Simulation summary

Calculations on the (001) surface of Ni3In2Bi2 (C2/m) (10.2 Å film) with LDA yield a surface energy of 0.96 J/m². With LDA, we obtain for an Al2CuAu(001) slab (P21/m) (thickness t = 12.6 Å) (remark: doubtful: it includes the strain energy of another functional's geometry) a surface energy of 1.95 J/m².